DFT results

1. Ni₂CoP₂O₈ (space group P2₁/c): a symmetry test for piezoelectricity maximum piezoelectric energy-harvesting FOM (e31,f)²/(ε_0ε_r) 0.0 GPa, hydrostatic charge constant (d_h) 0.0 pC/N, largest shear component of the piezoelectric tensor d_ij 0.0 pC/N, largest squared coupling factor of the thickness-shear mode 0.0 %
2. intermetallic Ta₃Ni₇ (space group C2/m): r2SCAN+rVV10 bulk modulus K 243 GPa
3. Hg3SiS2F6 (space group P-3m1): the Bethe-Salpeter equation for an X-ray absorption spectrum (on r2SCAN's bands) F K-edge XANES first-peak cross section (BSE) 0.32 Mb
4. Zr4N (space group Cmce): r2SCAN meta-GGA shear modulus of elasticity 64 GPa, Young modulus 162 GPa